First-principles data

perovskite (BaTiO3)_8 containing 1 Ti-site Ga and 1 O-site F, lowest-energy config. found, zero-stress cell, s.g. Cm, pc axes a ≤ b ≤ c, monodomain, const. strain, 0 K by r2SCAN+rVV10 with PBEsol's Born charges and ε∞ (remark: this method missed its lab check; seems to include a switch that may be irreversible; the cell is polar, so this may be a frozen ferroelectric's response) → b-axis large-signal dielectric constant κ for a ±1 MV/cm field swing 181, induced polarization along b at 1 MV/cm (stiffer sense) 5.92 μC cm⁻², dielectric energy density at 1 MV/cm applied in the less easily polarised sense of the b axis 2.63 J/cm³, ΔPb from 0 to 1 MV/cm (E ∥ b, softer sense) 25.95 μC cm⁻², stored energy density at 1 MV/cm along the b axis for the softer field polarity 3.78 J/cm³